Crystal  Space group  Case  Method  Remark  Result
TiSi2  No. 63  C49 structure, axes chosen so that b > c > a  r²SCAN  -  Bader charge of Si on the site with 2 Si and 6 Ti neighbors -0.75 e; Bader atomic charge on Ti, site with 10 Si neighbours 1.21 e; Bader charge of Si on the site with 4 Si and 4 Ti neighbors -0.46 e
normal Ge-Ge bond near the interface between nitrided GeO2 and Ge(001)  -  1.1 Å into the Ge from interface 2, total charge 0, reaction: among the atoms of Ge-Ge + NH3, a step that breaks Ge-N, Ge-Ge and N-H and forms Ge-H, Ge-H, Ge-O and Ge-N  HISS  one path at one site in one model; a more direct path may be much lower; an end point may not be fully relaxed; more than one step, with one saddle converged; the path dips below its start; not checked against measurements  forward reaction barrier 2.07 eV
Al diffusion along the coincidence interface between Mo (110) and the (0001) face of β-Si3N4  -  coincidence-site match of 15:2 surface cells, θ = 19.5°, Si3N4 strain 3.6%, 1.5%  r²SCAN  this method missed its lab check; an idealized interface  energy of Al in the substitutional position above its ground-state configuration there 0.00 eV; relative energy of the substitutional Al–vacancy pair on Mo sites, referenced to the most stable Al state there 0.95 eV; energy penalty for Al as an interstitial or interstitialcy relative to its most stable state there 0.85 eV
bixbyite In2O3  Ia-3  Mn on In's site, C2-symmetric In site, charge +1, 3 unpaired electrons, no free-carrier scattering, 1e20 defects/cm³  PBEsol (partly with r2SCAN force constants) + T-matrix and Boltzmann transport  the same calculation in r2SCAN missed its lab check on dopants that give free carriers; the defect's scattering is probably a little low; leaves out scattering by the defect's spin or reorientation  lattice thermal conductivity at 300 K with defect scattering from force-constant changes only 12.0 W/(m K)
interstitial O near the a-HfO2/a-InGaZnO4 interface  -  0.7 Å into amorphous InGaZnO4 from interface 2, bonded to 1 Hf + 1 In + 1 O at charge +1 and to 2 Hf + 1 In at charge -2  HSE  one site in one model; this method missed its lab check; includes rebonding  vertical CTL (+1 → 0) referenced to the VBM of a-InGaZnO4 3.29 eV; E_rel (q: +1 → 0, after the vertical transition) 1.67 eV; vertical CTL (0 → +1) referenced to the VBM of a-InGaZnO4 0.29 eV; E_rel (q: 0 → +1, after the vertical transition) 1.32 eV; 1D configuration coordinate offset ΔQ, charge states +1/0 6.4 amu^½ Å
N2 adsorbed on Ru(0001) precovered with 1.9 (Cp) per nm²  -  1.59 nm² cell  optB88-vdW//rev-vdW-DF2  the same calculation in rev-vdW-DF2 missed its lab check on clean surfaces; the clean surface's cell may differ in width  change in adsorption energy relative to the clean surface (positive = weaker binding) -0.12 eV
ordered Hf0.5Zr0.5O2  No. 7  zirconium-site aluminum neighboring hydrogen in an interstitial position, total magnetization (μB): 0 for q = 0, 1 for q = -1  DD-r2SCAN  one charge is never the lowest (negative U); the host also self-traps holes; such values missed their lab check  luminescence band width at 0 K for capture of a hole by the defect with charge -1 0.56 eV
TiB2  No. 191  diffusion of interstitial germanium  r²SCAN  -  Q_Bader(Ge), lowest-energy state -0.74 e; magnetic moment of Ge in the lowest-energy state 0 Bohr magnetons; defect relaxation volume in the ground state 20.5 Å3; d_min(Ge-B) in the lowest-energy configuration 1.94 angstrom; d_min(Ge-Ti) in the lowest-energy configuration 2.45 angstrom
cubic Y2O3  Ia-3  vanadium (V, which isn't a vacancy) on Y's site, on the Y site with 6 O neighbours at a mean 2.28 Å, net spin 2 μB at charge 0 and 3 μB at charge -1  r²SCAN  such barriers missed their lab check, and real ones can be far lower  electron capture barrier from Marcus theory (initial charge state 0) 0.00 eV
self-trapped holes (a peroxide at charge +2) in amorphous InGaZnO4 (cooled at 3 K/ps)  -  on atoms within a few Å of an O site at the top of the valence band, originally bonded to Ga at 1.86 Å, Zn at 2.01 Å, Ga at 2.08 Å, Zn at 2.16 Å  DD-PBE0  a learned potential made the glass; not checked against measurements, and a related check on crystals missed; a single hole may be bound too weakly; one site in one model; includes a lasting rearrangement of the glass  (+2/+1) thermodynamic transition level below the conduction band edge 1.59 eV; (+2/+1) thermodynamic transition level above the valence band edge 1.92 eV
dissociation of adsorbed AlBrCl2 into AlBrCl* and Cl* on Al-terminated ZrAl3(110) (D0₂₃ structure)  -  -  optB88-vdW//rev-vdW-DF2  this method puts whole depositions too far uphill  reaction energy for separately adsorbed reactants and products -0.01 eV
porous low-k organosilicate glass (SiCOH) with two methyl groups per three Si atoms (simulated as Si27C18O45H54)  -  reaction Si-O + H2S → Si-SH + H-O of one molecule with one Si-O bond, mean value for 3 representative bonds  r2SCAN+rVV10  this method missed its lab check on reaction energies; the glass is a bond-switching model  E(product) − E(empty glass) − E(free molecule) 0.82 eV
α-Sb2Te3  -  antimony-site erbium, at chemical potentials of 0 eV (Er) and 0 eV (Sb) with respect to the elemental reference phases  r2SCAN+rVV10 with HSE06 band edges  an unsure finite-size correction; the guest's 4f shell is frozen; not checked against measurements  formation energy (charge 0, Fermi level at VBM) -3.49 eV; midgap formation energy -3.49 eV
HfN  No. 225  potassium diffusing by the vacancy mechanism, replacing hafnium, with a hafnium-site vacancy as its partner  PBEsol on r2SCAN geometries  not checked against measurements  vacancy–solute binding energy, positive for attraction 0.03 eV
gas-phase proton-transfer reaction RuCl4 + HCOOH → Ru(HCOO)Cl3 + HCl  -  -  ωB97X-V  -  Ru-O bond length in the first product (bond formed by the reaction) 2.08 angstrom; MBO(Ru–O) for the new bond in the first product 1.08; first product's Hirshfeld charge on ruthenium 0.60 e
Pd(111) with adsorbed SiF4 and no other surface species or termination layer  -  molecularly adsorbed at 0.95 per nm²  r2SCAN+rVV10  -  adsorption-induced deformation energy of the surface 0.00 eV; distortion energy of the adsorbate, E_dist,ads 0.00 eV; interaction energy of the deformed adsorbate and surface -0.38 eV; dispersion component of the adsorption energy from the nonlocal correlation functional -0.24 eV; ΔZPVE upon adsorption 0.01 eV; highest harmonic wavenumber of the adsorbate 1019 cm⁻¹
bare Mo(110)  -  band of the rock of CH3 bonded to Mo and Si (the 2nd highest in wavenumber of 3 such; 2 modes per cell) at the reacting site after the step SiMe3(NMe2) → SiMe3* + NMe2*, 1.1 nm² cell  rev-vdW-DF2  such values missed their lab check in r2SCAN+rVV10; the product may have lower forms  ω_harm (intensity-weighted mean) 737 cm⁻¹
amorphous SiO2 with 4.1 F per nm²  -  surface O atom (bonded to Si, and to C of the adsorbate; 1.7 Å below the adsorbate-free surface's top heavy atom) beside reacted CF2 (inserted into a surface Si-O bond), coverage 0.69 per nm²  r2SCAN on r2SCAN+rVV10 geometries  one small patch, and a learned potential made the glass; the surface is metastable, as it has a lower form; other products may be lower  ground-state Bader charge of O -1.41 e; Bader charge on core-ionised O, counting the hole's positive charge -0.79 e
(010)-oriented α-phase MoO3 (initially adsorbate-free) with 2 Cl substituted per O removed, at 1.5 O removed per nm²  -  reaction O(surface) + 2 HCl(g) → 2 Cl(surface) + H2O(g), periodic surface cell, 1.29 nm² in area  rev-vdW-DF2//r2SCAN+rVV10  not checked against measurements; a rebuilt layer, which a real surface needn't reach; the slab may be too thin  average ΔE of reaction over the coverage range from zero to the present coverage 0.32 eV; average ΔE of reaction over the coverage range from 0.8 per nm² to the present coverage 0.05 eV
ordered Ga0.25Al0.75P  No. 215  gallium-site strontium, alloy with ordered site occupancies  DD-RSH-CAM  -  d_min(Sr–P), q = +1 2.82 angstrom; Δr(Sr) from the lattice site, q = +1 0.50 angstrom; d_min(Sr–P), q = 0 2.78 angstrom; Δr(Sr) from the lattice site, q = 0 0.38 angstrom; d_min(Sr–P), q = -1 2.77 angstrom; Δr(Sr) from the lattice site, q = -1 0.08 angstrom
monoclinic ZrO2  P21/c  N on O's site, on the O site with 3 Zr neighbours at a mean 2.09 Å, net spin 1 μB at charge +2 and 0 μB at charge +1, in a metastable form at charge +1  DD-r2SCAN  it has rearranged away from the named sites; one charge is never the lowest (negative U)  (+2/+1) thermodynamic transition level above the valence band edge 2.59 eV; (+2/+1) thermodynamic transition level below the conduction band edge 3.42 eV
AlN(0001), with three F for every four top Al atoms  -  surface Al atom (bonded to 3 N, and to S of the adsorbate; 1.7 Å below the adsorbate-free surface's top heavy atom) beside intact adsorbed H2S, coverage 1.00 per nm²  HSE06 ΔSCF on r2SCAN+rVV10 geometries  its lab check passed, but had no case like this; the slab has an unscreened polarization field; the slab's own field lowers the top's lines by roughly 0.55 eV against the substrate's; its calibration, in a metal, may not carry over; a bond of the surface opens  Al 2p3/2 core ionization energy (relative to the vacuum level of the surface with no adsorbate, calibrated using one experimental peak) 80.21 eV
LiF(100)  -  ligand transfer F* + HI → I* + HF, which hands I to a top Li atom (originally bonded to 5 F), periodic surface cell, 1.18 nm² in area  RPBE//r2SCAN+rVV10  not checked against measurements; the ligand ends on another atom  ΔE (separated reactants → separated products) 0.62 eV
β-Si3N4  P63/m  Ir on Si's site, charge +1, no free-carrier scattering, averaged over directions  r2SCAN + T-matrix and Boltzmann transport  this method missed its lab check on dopants that give free carriers; the defect's scattering is probably a little low; this method makes the pure crystal's conductivity far too high; a defect's relative effect may be much too large  defect concentration for a 10% reduction in lattice thermal conductivity at 300 K 1.2e+18 per cm³; defect concentration for a 50% reduction in lattice thermal conductivity at 300 K 2.2e+19 per cm³
zinc-blende GaP  -  phosphorus antisite on the gallium site, total magnetization (μB): 1 for q = +1, 0 for q = 0  HSE  one vibration describes it poorly; such values missed their lab check  effective vibrational quantum ħΩ at charge +1 along the generalized coordinate Q between charge states +1 and 0 25 meV; electron–phonon coupling strength (Huang–Rhys factor) in charge state 0, from the geometry of charge state +1 14; effective vibrational quantum ħΩ at charge 0 along the generalized coordinate Q between charge states +1 and 0 26 meV
C  No. 227  iron substitutional, energetically preferred configuration in each charge state  DD-r2SCAN  -  lowest principal value of the elastic dipole tensor for q = +1, EF = E_VBM (positive = expansive) 22.1 eV; intermediate principal double-force moment of the defect (elastic dipole, positive = expansive), charge +1, Fermi level at the top of the valence band 22.1 eV; P1 in the +1 charge state for EF = Ev (elastic dipole principal values ordered P1 ≥ P2 ≥ P3, positive for dilatation of the crystal) 26.5 eV
rutile GeO2  P42/mnm  Ga on Ge's site next to Si on Ge's site, charge 0, spin 1/2, about Cs symmetry, nucleus: Si with 6 O at 1.74 to 1.84 Å, part of the defect, 1.84 Å from the atom with the most spin  HSE  -  Voronoi atomic spin population ρ -0.011 electrons; site-projected net spin of s character (PAW sphere) -0.002 electrons; site-projected net spin of p character (PAW sphere) -0.006 electrons; atomic d spin population ρd (PAW sphere) -0.003 electrons
Ta2AlC  No. 194  diffusion of interstitial fluorine, direction of maximum diffusivity, which lies in the (001) plane  r2SCAN+rVV10 + harmonic transition-state theory on rescaled r2SCAN geometries and vibrations  not checked against measurements; one saddle of the network is mostly a move of host atoms, with an assumed prefactor  log10 diffusivity (m²/s, T = 100 °C) -27.5; log10 diffusivity (m²/s, T = 400 °C) -18.1; log10 diffusivity (m²/s, T = 800 °C) -13.8; diffusion activation energy Q (from the slope of the Arrhenius plot at 400 °C) 1.56 eV; log₁₀[D₀/(m² s⁻¹)] at 400 °C -6.4
clean anatase TiO2(101) surface  -  C atom (bonded to 2 H and 2 C) of intact adsorbed EtCOOH, adsorbed at an areal density of 0.86/nm²  r2SCAN ΔSCF on r2SCAN+rVV10 geometries  not checked against measurements  core-level C 1s binding-energy shift (relative to C bonded to 2 H and 2 C in gaseous EtCOOH) -0.31 eV; initial-state part of the C 1s shift (relative to C bonded to 2 H and 2 C in gaseous EtCOOH) 0.82 eV; final-state (screening) part of the C 1s shift (relative to C bonded to 2 H and 2 C in gaseous EtCOOH) -1.13 eV
the aqueous cleavage of the Si-N bond of Si(OSiH3)2(NH2)-NHSiH3 (a cluster model of silicon oxynitride) by water (helped by NH3)  -  3 further explicit waters, etchant at 1 mol/L, an alternative to the lowest path found, associative path  r2SCAN-D4/SMD//B3LYP-D4  this method missed its lab check; ωB97M-V's Si-N barriers are far below those from measured etch rates  ΔG‡(25 °C, largest rise from reactants or any earlier minimum) 48.1 kJ/mol
c-Si  -  carbon substitutional neighboring sodium in an interstitial position, total magnetization (μB): 0 for q = +1, 1 for q = 0  HSE  one charge is never the lowest (negative U); the pair isn't bound at some charges; one vibration describes it poorly; such values missed their lab check  electron–phonon coupling strength (Huang–Rhys factor) in charge state +1, from the geometry of charge state 0 26; effective vibrational quantum ħΩ at charge +1 along the generalized coordinate Q between charge states +1 and 0 41 meV; effective vibrational quantum ħΩ at charge 0 along the generalized coordinate Q between charge states +1 and 0 18 meV
reaction Co(acac)2* → Co(acac)* + acac* on Si-terminated CoSi2(111) precovered with 2.7 acac per nm²  -  1.49 nm² cell, acac: acetylacetonate  harmonic transition-state theory on optB88-vdW//rev-vdW-DF2  the same calculation in rev-vdW-DF2 missed its lab check on clean surfaces' barriers; the barrier may be far too high, as the path may not begin at the reactant's lowest pose; the layer rearranges into a higher form than its reference, and a lower one may exist; the search may have missed a lower arrangement of the layer; may be too fast, as any rise to the separated fragments isn't counted  log10 of the reactive sticking coefficient at 300 °C, neglecting site blocking by the layer -13.4